crystal & symmetry & theory & result \\
\hline
YVPd6 & P4/mmm & r²SCAN & elastic constant C$_{11}$ 222 GPa; elastic constant C$_{12}$ 123 GPa; elastic constant C$_{13}$ 121 GPa; elastic constant C$_{33}$ 225 GPa; elastic constant C$_{44}$ 82.7 GPa; elastic constant C$_{66}$ 86.9 GPa \\
rhombohedral mercury vanadium fluoride (HgVF$_6$) & R$\bar{3}$, No. 148 & r²SCAN & elastic constant C$_{15}$ -8.1 GPa \\